OFR2 run on Cu₂O₈Sr₅ (I4/mmm, #139) finished: theoretical widest DOS gap near the Fermi level EF = 0.583 eV, theoretical gap between the highest occupied and lowest unoccupied levels = 0.583 eV
TM run on Fe₇Ir (P4/mmm, #123), substitutional In on the Ir site, 1-in-4 replacement finished: density of electronic states g(E) within roughly 0.4 eV on either side of the Fermi level = 0.788 states/eV per atom, spin polarisation near the Fermi level = -1.28 %, net magnetic moment of the simulation cell (spin only) = 72.39 μ_B, maximum local spin moment = 2.616 μ_B